Calculated properties

Ag1 Ba2 In1 O4 (P4/mmm) / r2SCAN / volume: 18.6 Å³/atom
Mg1 Na2 O8 S2(0001) slab (P$\bar{3}$) / r2SCAN / surface energy per unit area: 0.28 J/m2
kagome Fe3Sn2 (R-3m), (10-11) surface / r2SCAN / electron work function: 4.58 eV
B3 Fe1 Rh6(100) slab (Cmc2$_{1}$) / r2SCAN / surface energy per unit area: 2.19 J/m2
ZnGaAlO4 (Imma) / r2SCAN / rigidity modulus: 98 GPa / Young modulus: 253 GPa
Ge2 Nd1 Ni1 (Cmcm) / r2SCAN / ρ$_{calc}$: 7.80 g/cc / energy relative to the most stable decomposition products: -34 meV per atom / total DOS at the Fermi energy: 0.42 per eV per atom
CuAsTe (Pbcn), (001) surface / r2SCAN / surface energy per unit area: 0.33 J/m2
oldhamite (CaS) / r2SCAN+rVV10 / ρ$_{calc}$: 2.62 g/cc / energy relative to the most stable decomposition products: -400 meV per atom / cohesive energy E$_{c}$: 5.13 eV/atom [measured: density = 2.6 g/cm³ (cubic), cohesive energy = 925 kJ/mol (heats of formation)]
Al2 S2 Se1 (Cc) / r2SCAN+rVV10 / ρ$_{calc}$: 2.93 g/cc / energy relative to the most stable decomposition products: 18 meV per atom / cohesive energy E$_{c}$: 4.42 eV/atom
Ag1 As1 Ca1 O4 (Cmcm) / AFQMC on cohesion (against r2SCAN) / cohesive energy correction ΔE$_{coh}$ from AFQMC: -0.01 eV/atom
Li4 N2 Zn1 (R$\bar{3}$m) / HSE06 / calculated band gap: 2.07 eV
defect chalcopyrite CdGa2S4 (I-4), (101) surface / r2SCAN+rVV10 (remark: may be polar) / surface energy per unit area: 0.68 J/m2
Ge1 S2 Sc4 (I4$_{1}$/amd) / r2SCAN / ρ$_{calc}$: 3.81 g/cc / energy relative to the most stable decomposition products: 103 meV per atom / cohesive energy E$_{c}$: 5.16 eV/atom / total DOS at the Fermi energy: 0.60 per eV per atom
Magnéli phase V$_{4}$O$_{7}$ / a test of r2SCAN+U's magnetic order (no splitting calculated) (remark: not an altermagnet) / HSE06 mean altermagnetic band splitting: 0.000 eV
Ga1 O3 Si1 (I4$_{1}$/a) / HSE06 / calculated minimum direct band gap: 4.39 eV
Mg1 O5 V2 (Cmcm) / HSE06 / calculated minimum direct band gap: 3.88 eV / ρ$_{calc}$: 3.40 g/cc / energy relative to the most stable decomposition products: -3 meV per atom
P1 Ti3 (P4$_{2}$/n) / r2SCAN / E$_{form}$: -0.93 eV/atom
Mn1 O6 Sm2 Ti1 (P2$_{1}$/c) / r2SCAN+U (remark: 4f moments left out) / net magnetic moment μ: 0.00 Bohr magnetons per atom
In5 Pt1 Tb1(113) slab (P4/mmm) / r2SCAN / electron work function: 4.00 eV
BaLaMgRuO6 (I-4), (121) surface / r2SCAN / surface energy per unit area: 1.31 J/m2
Co2 Mg1 Ni2 Y1 (Imm2) / r2SCAN / largest atom-resolved magnetic moment: 1.63 Bohr magnetons / saturation magnetization: 0.46 T / abs(P(E$_{F}$)): 14 % / ferromagnetic stabilization energy relative to the lowest competing magnetic order: 33 meV per magnetic atom
Sr6ZrSe8 (Fm-3m) / r2SCAN+rVV10 / E$_{form}$: -2.20 eV/atom
Ni2In-type MnNiGe(10$\bar{1}$2) slab / r2SCAN / electron work function: 4.35 eV
Fe1 Mo6 Ta5 (Immm) / PBEsol+DMFT at 600 K with a fixed double counting / relative DMFT spectral weight of the magnetic ions at the poorer gap edge (taken as 0 for no gap or a gap set by a wide band): 0.00 %